With r²SCAN, we obtain for Nb4VCrC2N4 [Cm, No. 8] a lowest ω_opt(Γ) (< 0 if imaginary) of 175.1 1/cm. Calculations on Mg2SeS [P4/nmm, No. 129] (2 + 2 superlattice) with r²SCAN yield a volume of 19.0 A^3/atom. Calculations on V2Zn5Pt [C222] with PBEsol+DMFT yield a maximum PM-phase persistent d-shell moment of 2.309 μ_B and a max. d-shell μ_inst of 2.903 μ_B. Calculations on Si3Te4 [R-3m, No. 166] with LDA (remark: doubtful: it includes the strain energy of another functional's geometry) yield an E_form of 0.05 eV atom⁻¹.